Computed values

When K₂IrBr₂F₄ in C2/m is calculated with r2SCAN meta-GGA, the computed lowest direct bandgap is 0.50 eV. When La₂PdPtSn₄ in Pm is calculated with r2SCAN meta-GGA, the Bader volume averaged over La sites is 24.1 Å3, the Bader volume averaged over Pd sites is 22.9 Å3, the Bader volume averaged over Pt sites is 26.5 Å3 and the Bader volume averaged over Sn sites is 26.3 Å3.